Compound & Symmetry & System & Functional & Electron affinity [eV] \\
\hline
Li2ZrO3 (lithium zirconate) & #65 & (100) facet, 10.5 Å film & r2SCAN meta-GGA & 2.16 \\
In2S2Se & C2/c & (001) surface, 14.9 Å film & DFT-LDA & 5.79 \\